First-principles data

We ran PBEsol ΔSCF on r2SCAN+rVV10 geometries on a C atom (in C4H12NSi; bonded to 3 H and C; one of 2 alike) of the adsorbed product of the step O-H* + SiH2(NEt2)2 → O-SiH2(NEt2)* + HNEt2 on ZnO(101̄0) (wurtzite), hydroxylated, with 3.0 terminal OH/nm², 3.0 bridging OH/nm² and 3.0 H₂O/nm² (adsorption density 0.75 nm⁻²) (remark: its lab check passed, but had no case like this; the product may have lower forms) and found that its C 1s core ionization energy (relative to the vacuum level of the surface with no adsorbate, calibrated using one experimental peak) is 289.35 eV.

We ran RPBE ΔSCF on r2SCAN+rVV10 geometries on a C atom (bonded to 2 H, N and C; one of 4 alike) of intact adsorbed SiH2(NEt2)2 on bare Cu(111) surface (adsorption density 0.67 nm⁻²) (remark: its lab check passed, but had no case like this) and found that its C 1s BE (vs. EF, one-point calibration to experiment) is 285.92 eV.

We ran r2SCAN ΔSCF on r2SCAN+rVV10 geometries on a C atom (bonded to 2 H, C and Ga; C-C 1.52 Å, C-Ga 2.07 Å) of intact adsorbed GaEt3 on clean Ge(100)-p(2×2) with buckled dimers (adsorption density 0.78 nm⁻²) (remark: its lab check passed, but had no case like this; at best metastable, as a reacted form is lower) and found that its C 1s core ionization energy (relative to the vacuum level of the surface with no adsorbate, calibrated using one experimental peak) is 288.17 eV.

We ran r2SCAN ΔSCF on r2SCAN+rVV10 geometries on a C atom (in C4H13HfN2O; bonded to 3 H and N; one of 4 alike) of the adsorbed product of the step O-Hf(NMe2)3* + H2O → O-Hf(NMe2)2(OH)* + HNMe2 (earlier: Hf(NMe2)4 binds at O-H and loses NMe2 as HNMe2) on hydroxylated hexagonal La2O3(0001), with 10.0 OH per nm² (coverage 0.83 per nm²) (remark: its lab check passed, but had no case like this; one of several forms of this termination; the surface is metastable, as it has a lower form; the product may have lower forms; a little less sure, as it converged slowly) and found that its C 1s core ionization energy (relative to the vacuum level of the surface with no adsorbate, calibrated using one experimental peak) is 288.96 eV.